[transition-state theory on PBEsol with r2SCAN+rVV10's prefactor] a single Sn adatom on Au(100) (remark: the same calculation in r2SCAN+rVV10 missed its lab check on barriers): rate per path of hopping in the easiest direction (25 °C) = 0.19 s⁻¹, rate per path of hopping in the easiest direction (100 °C) = 79 s⁻¹, rate per path of hopping in the easiest direction (250 °C) = 79000 s⁻¹, rate per path of hopping in the easiest direction (400 °C) = 3.6e+06 s⁻¹
[rev-vdW-DF2//r2SCAN+rVV10] solid ZrF4 in C2/c, etch reaction ZrF4(s) + 2 N2H4(g) → ZrF4(N2H4)2(g) (remark: only r2SCAN+rVV10 has a lab check's verdict): overall reaction energy per atom removed = -0.08 eV
[harmonic transition-state theory on RPBE//rev-vdW-DF2] the reaction Al(CH3)3* → Al(CH3)2* + CH3* on Al/Ir-terminated IrAl(110) precovered with 7.8 Cl per nm², 1.02 nm² cell (remark: the layer rearranges into a higher form than its reference, and a lower one may exist; it may split as it lands; only an estimate, as no saddle converged; the reactant is unbound in this method, so this means little): log10 of the forward rate constant in s⁻¹ (200 °C) = 10.4, log10 of the forward rate constant in s⁻¹ (300 °C) = 10.9, log10 of the forward rate constant in s⁻¹ (400 °C) = 11.2
[rev-vdW-DF2] Fe_Mo with an adjacent Te vacancy in freestanding single-layer 2H-MoTe2 (remark: such values missed their lab check): transition level above valence band (-1/-2) = 1.72 eV, transition level below conduction band (-1/-2) = -0.61 eV, transition level relative to the vacuum level (-1/-2) = -3.36 eV
[B3LYP-D4/C-PCM] fifth intermediate in the aqueous cleavage of the Ge-N bond of GeF3-NHGe(OH)3 (a cluster model of the oxidised surface of a nitride of Ge) by H2O2 (keeping its O-O bond), 3 further explicit waters, etchant at 1 mol/L, associative path; at this point: adduct: Ge-N distance (bond to the leaving group) = 2.063 Å
[r2SCAN on HSE06 geometries] alpha-aluminum(III) oxide, Cu_i-C_O pair, charge 0, spin 1/2, about C1 symmetry, nucleus: Cu with 1 C at 1.91 Å, 5 O at 2.04 to 2.10 Å and 2 Al at 2.21 to 2.23 Å, part of the defect and with the most spin (remark: not checked against measurements): quadrupole coupling eQVzz/h of ⁶³Cu = -34.1 MHz
[ωB97M-V/C-PCM//B3LYP-D4] the aqueous cleavage of the Si-Si bond of SiH3-SiH3 (a cluster model of silicon) by HF, 4 further explicit waters, etchant at 1 mol/L, associative path (remark: this method missed its lab check; the change with temperature is unreliable; a structure keeps a stray imaginary mode): log10 of the Eyring rate per bond in s⁻¹ (80 °C, 1 mol/L of etchant) = -4.0
[HSE] oxygen interstitial near the heterointerface of an amorphous Al2O3 film on amorphous In3GaZn2O8, d = 0.3 Å into a-Al2O3 (interface 1), coordination 3 Al for charge 0 and 3 Al + 1 In for charge -2 (remark: one site in one model; the defect moves or rebonds away from this site; this method missed its lab check): transition level above valence band of amorphous In3GaZn2O8 (0/-2) = 1.95 eV, transition level below conduction band of amorphous In3GaZn2O8 (0/-2) = 0.31 eV, transition level above valence band of amorphous Al2O3 (0/-2) = 1.79 eV, transition level below conduction band of amorphous Al2O3 (0/-2) = 3.64 eV
[r²SCAN] a-InGaO (In:Ga = 1:5), O atom (bonded to 2 In and 1 Ga; 3.27 Å from the defect) at an O vacancy (charge +2; the missing O was bonded to 3 Ga; nearest metals Ga at 2.2 Å, Ga at 2.3 Å, Ga at 2.3 Å, Ga at 3.4 Å and In at 3.4 Å) (remark: not checked against measurements; a learned potential made the glass; without the cell's charged background, about 0.2 eV higher per unit of positive charge; with the core hole its sign may differ): initial-state O 1s binding-energy shift (relative to its element's mean in the defect-free film) = 0.03 eV, initial-state O 1s binding-energy shift (relative to the same atom without the defect) = 0.29 eV
[r2SCAN+rVV10//rev-vdW-DF2] SiH2Br(ads) → SiH2(ads) + Br(ads) on HfSi(210) (Si termination, b < c < a setting) (remark: not checked against measurements): reaction energy (each species adsorbed separately) = -0.38 eV
[PBEsol ΔSCF on r2SCAN geometries] monoclinic HfO2(001) between Ti3AlC(001) electrodes, Al atom (bonded to 1 O at 1.92 Å, 1 C at 2.05 Å and 4 Ti at 2.76 to 3.00 Å; bonded to the added C; in the electrode's outer plane) at interstitial C (0.5 Å outside the electrode's outer plane) in a stack (remark: atoms' shifts narrowly missed their lab check; one small model of the interface; the stack's own moments are left out): core-level Al 2p binding energy (from the Fermi level, calibrated to one measured line) = 73.27 eV
[r2SCAN with HSE06 band edges] luzonite Ga3AlAs4 in P-43m, Cr_Ga, ordered phase of the alloy (remark: this method missed its lab check): highest stable charge = 1 e
[LC-ωPBE-D3(BJ)/SMD//B3LYP-D4 with no outer waters] aqueous conversion of [Ta(C5H9NO2)(OH)5] (octahedral, singlet, ligand bound by 1 carboxyl O, protonated at amine N) to [TaO(C5H9NO2)(OH)3(H2O)] (octahedral, singlet, ligand bound by 1 carboxyl O, protonated at amine N), balanced by liquid water; ligand, in any protonation state: L-prolinate (remark: not checked against measurements): standard Gibbs energy change at 25 °C = 2.2 kJ/mol
[HSE06-D3(BJ)//r2SCAN+rVV10] YF3(010) with one added YF3 unit, reaction Y* + 3 F* + 3 Sn(acac)2(g) → Y(acac)3(g) + 3 SnF(acac)(g) at the added Y atom (originally bonded to 6 F), periodic surface cell, 1.66 nm² in area (remark: r2SCAN+rVV10 missed its lab check on which materials etch): overall reaction energy per atom removed = 1.19 eV
[r2SCAN+rVV10//rev-vdW-DF2] Mo(CH2CHCHCH2)3 on CO-precovered Mo(110) (9.1 CO/nm²), slab area 1.75 × 10⁻¹⁴ cm² per cell (remark: the same calculation in rev-vdW-DF2 missed its lab check on clean surfaces; the program warned about an electronic state; includes a transfer of charge that depends on the cell, and is probably overstated; an adsorbed state may be short-lived; it binds differently on the clean surface): change in adsorption energy from the clean surface (positive if weaker) = 6.16 eV
[transition-state theory on ωB97M-V//r2SCAN+rVV10] bare MgO(100) surface, ligand transfer O* + CH3COCl → O-CO(CH3)* + Cl*, which hands Cl to a top Mg atom (originally bonded to 5 O), periodic surface cell, 1.41 nm² in area (remark: not checked against measurements): log10 of the rate of crossing the barrier in s⁻¹ (from the gas at 1 Torr, per free site, 150 °C) = 3.1, log10 of the rate of crossing the barrier in s⁻¹ (from the gas at 1 Torr, per free site, 250 °C) = 2.6, log10 of the rate of crossing the barrier in s⁻¹ (from the gas at 1 Torr, per free site, 350 °C) = 2.3, log10 of the rate constant of crossing the barrier in s⁻¹ (from the adsorbed state, 150 °C) = 8.7, log10 of the rate constant of crossing the barrier in s⁻¹ (from the adsorbed state, 250 °C) = 9.3, log10 of the rate constant of crossing the barrier in s⁻¹ (from the adsorbed state, 350 °C) = 9.7
[HSE06-D3(BJ) on r2SCAN+rVV10 geometries] bilayer of ZrSSe (S-Zr-Se from the bottom) on PtSe2 in AbC CaB stacking, stacking written from the bottom layer up, anion sites capitalized, lattice mismatch fully accommodated by strain (remark: not checked against measurements): electrostatic potential step (vacuum above minus below) = -117.8 mV
[r2SCAN+rVV10] Q³ α-cristobalite SiO2(101) surface (4.9 SiOH nm⁻²), band of the Si-O stretch of O bonded to Hf and Si (mixed with the Hf-O stretch of O bonded to Hf and Si; one mode per cell) at the reacting site after the step Hf-O-H* + TiCl4 → Hf-O-TiCl3* + HCl (earlier: HfCl4 binds at O-H and loses Cl as HCl, then H2O replaces the grafted group's Cl with OH, releasing HCl (three times)), computational cell 1.6 nm² in area (remark: such values missed their lab check in r2SCAN+rVV10; the product may have lower forms): harmonic wavenumber = 1026 cm-1, harmonic wavenumber with D in place of H = 1029 cm-1
[r²SCAN] non-crystalline In–Ga–Zn oxide with [In]:[Ga]:[Zn] = 3:2:1, In atom (bonded to 6 O; 2.25 Å from the defect) at an O vacancy (charge +2; the missing O was bonded to 2 In, 1 Ga and 1 Zn; nearest metals In at 2.3 Å, In at 2.3 Å, Ga at 2.3 Å, Zn at 2.4 Å and Ga at 3.6 Å) (remark: not checked against measurements; a learned potential made the glass; includes a lasting rearrangement of the glass; without the cell's charged background, about 0.2 eV higher per unit of positive charge; with the core hole its sign may differ): initial-state In 1s binding-energy shift (relative to its element's mean in the defect-free film) = 0.23 eV, initial-state In 1s binding-energy shift (relative to the same atom without the defect) = 0.07 eV
[PBEsol on r2SCAN geometries] Ta2C (ditantalum carbide) in P-3m1, solute Sn atoms, chemical potentials bounded by the elemental phases or spontaneous vacancy formation, competing compounds not considered (remark: not checked against measurements): equilibrium activation energy of diffusion as an interstitial, from its most stable site (Ta-rich) = 8.16 eV, equilibrium activation energy of diffusion as an interstitial, from its most stable site (C-rich) = 9.16 eV
[CCSD(T) with measured sublimation enthalpies] reaction Ir(cod)Cp(g) + 69/2 O3(g) → Ir(s) + 13 CO2(g) + 69/2 O2(g) + 17/2 H2O(g), cod: 1,5-cyclooctadiene: reaction enthalpy at 298 K = -129.86 eV
[LAK with a full core hole on r2SCAN geometries] reduced-density amorphous InGaZnO4 (ρ = 5.24 g cm⁻³), O atom (neighbours Ga at 1.81 Å (which has 4 O), Zn at 1.93 Å (4 O), Zn at 1.95 Å (4 O)), sample 5, generated by quenching, no defect introduced, smeared by 1 eV, energy axis anchored to the peak position measured for ZnO (remark: such values missed their lab check; a learned potential made the glass): onset of the O K-edge absorption (where the cross-section reaches 0.25 Mb) = 532.20 eV, centroid of the O K-edge absorption (over 528 to 548 eV) = 538.82 eV, peak energy of the O K-edge absorption (1st of 3 peaks) = 533.8 eV, peak energy of the O K-edge absorption (2nd of 3 peaks) = 536.4 eV, peak energy of the O K-edge absorption (3rd of 3 peaks) = 538.5 eV
[rev-vdW-DF2] *NH2N → *NHN + *H over Rh(100) (remark: not checked against measurements): reaction energy (each species adsorbed separately) = -0.65 eV
[HSE06 on r2SCAN geometries] a-GaZnO (Ga:Zn = 5:1), Ga atom (bonded to 4 O; 3.59 Å from the defect) at an O vacancy (charge 0; the missing O was bonded to 2 Ga and 1 Zn; nearest metals Ga at 1.4 Å, Ga at 1.6 Å, Zn at 2.3 Å, Ga at 2.8 Å and Ga at 3.2 Å) (remark: such values missed their lab check; a learned potential made the glass): quadrupole coupling C_Q of ⁷¹Ga = -8.3 MHz
[HISS] an N vacancy with added H near the interface of Al2O3 on GaN(0001), 1.5 Å into the GaN from interface 1, the Ga face, (0001), of GaN against Al2O3 (remark: one site in one model; shallow levels aren't counted; the passivant doesn't stay bonded at the defect; includes a wider rearrangement of the stack; its depth differs with its charge): stable charge with the Fermi level at the VBM of GaN = 4 e, stable charge with the Fermi level at the CBM of GaN = 0.00 e
[r2SCAN+rVV10] clean (-111)-oriented monoclinic HfO2 surface, surface O atom (bonded to 2 Hf, and to P of the adsorbate; 0.1 Å above the adsorbate-free surface's top heavy atom) beside reacted PCl3 (split into Cl2P (on Hf and O) and Cl (on Hf)), adsorbate coverage of 0.76 per nm² (remark: other products may be lower): shortest bond length O-Hf = 2.22 Å, longest bond length O-Hf = 2.33 Å, bond length O-P (to the adsorbate) = 1.56 Å
[r²SCAN] TiAl (titanium monoaluminide) in P4/mmm, free-standing (111) slab, 1.85 nm thick,, four-atom cell indices, 8 atomic planes thick, at 300 K, conduction along [1-10], atom-projected within spheres (remark: a lower magnetic state may have been missed; magnetic here, unlike the bulk, perhaps spuriously; functionals differ widely on its moments): share of the ballistic conductance (layer 1 from the top, Al/Ti) = 10.6 %, share of the ballistic conductance (layer 2 from the top, Al/Ti) = 14.7 %, share of the ballistic conductance (layer 3 from the top, Al/Ti) = 10.4 %, share of the ballistic conductance (layer 4 from the top, Al/Ti) = 14.3 %
[LAK with a full core hole on r2SCAN geometries] amorphous In-Zn oxide (In:Zn = 1:2), O atom (neighbours Zn at 1.97 Å (which has 4 O), Zn at 2.07 Å (5 O), In at 2.08 Å (5 O), In at 2.29 Å (5 O); 2.93 Å from the defect) at an O vacancy (charge 0; the missing O was bonded to 1 In and 3 Zn; nearest metals Zn at 1.7 Å, Zn at 1.8 Å, In at 2.2 Å, Zn at 2.7 Å and In at 3.0 Å), 1 eV broadening, energy scale calibrated to ZnO's measured peak (remark: not checked against measurements; a learned potential made the glass; it may ionize in a larger cell; includes a lasting rearrangement of the glass): peak cross-section of the O K-edge absorption (1st of 2 peaks) = 0.56 Mb, peak cross-section of the O K-edge absorption (2nd of 2 peaks) = 0.85 Mb
[HSE06 on r2SCAN geometries] amorphous form of Ga2O3, Ga atom (bonded to 4 O; 2.53 Å from the defect) at interstitial H (charge -1; as a hydroxyl; nearest metals Ga at 2.5 Å, Ga at 2.5 Å, Ga at 2.7 Å, Ga at 3.2 Å and Ga at 3.2 Å) (remark: such values missed their lab check; a learned potential made the glass; metals trap two of the electrons; the sign means little, as η is near 1): quadrupole coupling C_Q of ⁷¹Ga = 19.0 MHz
[HSE06-D3(BJ)//r2SCAN+rVV10] Ge(001) surface with a 2×1 surface unit cell and H termination, reaction SiHCl3(g) + H* → SiHCl2* + HCl(g) (exchange with a surface group; the two bonds swap partners) at a surface Ge atom, slab model with a 2.56 nm² lateral cell (remark: not checked against measurements): activation barrier (from the adsorbed state) = 1.73 eV, transition-state energy (relative to the separated reactants) = 1.26 eV, reverse barrier (from the adsorbed products) = 1.31 eV, overall barrier (largest rise from any state to a later one, desorption included) = 1.73 eV
[r2SCAN+rVV10] Si-doped monoclinic Hf0.75Zr0.25O2 (P21/c) with 6.25% of cation sites substituted, zero stress, one Hf23Zr7Si2O64 special quasirandom structure (SQS) (remark: not checked against measurements): mean optical permittivity = 4.55
[HSE06 on r2SCAN geometries] amorphous In2O3, O atom (bonded to 3 In; 3.49 Å from the defect) at interstitial H (charge +1; as a hydroxyl; nearest metals In at 2.7 Å, In at 2.7 Å, In at 2.7 Å, In at 3.2 Å and In at 3.8 Å) (remark: such values missed their lab check; a learned potential made the glass; the structure isn't a minimum in HSE06): quadrupole coupling C_Q of ¹⁷O = 6.67 MHz